DFT results

Task: estimate the DFT-r2SCAN result for CaMoO4 (C2/m).
Answer: electron m* (∥ b) 2.0 m0, me* at 17° from a 2.2 m0 and me* at 17° from the ab-plane normal 3.8 m0

Task: estimate the DFT-r2SCAN result for YLaS₂F₂ (P4mm, no. 99).
Answer: ab-plane effective electron mass 0.36 m0 and electron effective mass along c 1.1 m0